## Al2PAs [P3m1], -1.2% biaxial strain in the (0001) plane
GFN1-xTB (tight binding) results
total energy per atom referenced to zero strain: 2.991 meV per atom
mean in-plane normal stress in the tension-positive convention: -1.907 GPa

## Mo$_{3}$Al$_{5}$ [Fmm2]
DFT (PBEsol) results
remark: doubtful: it relaxed to a cell whose proportions differ from the given one's by over 8%
bulk modulus B: 156 GPa

## TaRe3 [P4/nmm]
SevenNet-0 (machine-learned potential) results
arithmetic mean of the Voigt and Reuss shear moduli: 19.72 GPa
Young's modulus (Voigt–Reuss–Hill average): 57.93 GPa
C11: 316.2 GPa
C12: 301.3 GPa
C13: 302.7 GPa
C33: 320.5 GPa

## CaPt$_{2}$SiGe [I4mm]
DFT (PBEsol) results
lowest Γ-point phonon frequency excluding acoustic modes (imaginary reported as negative): 61.38 cm⁻¹

## HfTa$_{2}$VC$_{3}$ [R3m]
vdW-DF-cx results
remark: doubtful: it includes the strain energy of another functional's geometry
formation energy: -0.69 eV atom⁻¹

## V$_{4}$In$_{3}$ [P6/mmm]
r2SCAN meta-GGA results
remark: not the ground state; doubtful
average volume per atom: 17.4 Å^3/atom

## Ni2Ir [P-6m2]
r2SCAN meta-GGA results
electronic density of states near the Fermi level (within about 0.2 eV): 1.313 states/eV per atom
spin polarization near E$_{F}$: -65.49 %
max. atomic spin moment m$_{s}$: 0.945 μ_B

## MnAg$_{8}$ [I4/mmm]
DFT-LDA results
remark: not the ground state
net spin moment: 0.48 μ_B/atom